{"formula": "rock-salt SrTe", "sg": "Fm-3m", "case": "-0.8% biaxial strain in the (001) plane", "xc": "MACE-MPA-0 (machine-learned potential)", "remark": "without LO-TO splitting", "ω_max(Γ) [1/cm]": 116}
{"formula": "chalcopyrite GaCuSe2", "case": "+1.6% biaxial strain parallel to (001), zero out-of-plane strain", "xc": "LDA", "remark": "without LO-TO splitting", "ω_max(Γ) [1/cm]": 239, "lab value": "unstrained GaCuSe2 (chalcopyrite, I-42d): highest zone-centre phonon 273 cm⁻¹ (single crystal, E mode, Raman)"}
{"formula": "VHf", "sg": "P-6m2", "xc": "MS2", "net spin moment [μ_B/atom]": 0.63}
{"formula": "SnZnMgO4", "sg": "Imma", "case": "(001)-plane biaxial strain: +0.8%", "xc": "SevenNet-l3i5 (machine-learned potential)", "energy relative to the unstrained structure [meV per atom]": 0.658, "mean biaxial stress (tension positive) [GPa]": 1.093}
{"formula": "Pb2W", "sg": "P6_222", "xc": "MACE-MPA-0 (machine-learned potential)", "lowest zone-center optical phonon frequency (negative if imaginary) [1/cm]": 37.79}
{"formula": "Zn2CdTe3", "sg": "P6_3mc", "xc": "Stillinger-Weber (force field)", "remark": "without LO-TO splitting", "ω_max(Γ) [1/cm]": 271}
{"formula": "Ga3InS4", "sg": "P3m1", "xc": "PBE+D3(BJ)", "V/N [Å³/atom]": 22.5}
{"formula": "γ-TiH", "sg": "P4_2/mmc", "case": "(001)-plane biaxial strain: +1.5%", "xc": "LDA (VWN)", "DOS near E_F (about ±0.2 eV) [states/eV per atom]": 0.631, "average band velocity magnitude at E_F [10⁵ m/s]": 2.394}
{"formula": "Hg4CdS5", "sg": "I-4m2", "xc": "r2SCAN", "C44 [GPa]": 22.90, "Poisson's ratio ν_H in the Hill approximation": 0.383, "aggregate compressional wave velocity V_P [km s⁻¹]": 3.385, "polycrystalline transverse sound velocity [km s⁻¹]": 1.476, "θ_D from elastic constants [K]": 167.8}
{"formula": "ZrTiO4", "sg": "Pc", "xc": "PBEsol", "crystallographic density D_x [g/cm³]": 5.180, "average distance from each atom to its closest neighbor [Å]": 1.912, "lattice parameter a [Å]": 4.951, "b lattice parameter [Å]": 4.956, "lattice constant c [Å]": 5.341, "angle β between the conventional lattice vectors a and c [°]": 96.43, "lab value": "ZrTiO4 (orthorhombic, Pbcn): density 5.15 g/cm³ (theoretical density from unit cell)"}
{"formula": "TiTaTe4", "sg": "P-3m1", "case": "-1.5% uniaxial strain along [11-20]", "xc": "LDA", "V/N [Å³/atom]": 24.8}
{"formula": "MgCsF3", "sg": "Pm-3m", "xc": "LAK", "V/N [Å³/atom]": 14.8}